Calculated properties

Within PBE, Ni3W2Si (#194) is found to have a magnetic moment per atom of 0.00 μB/atom.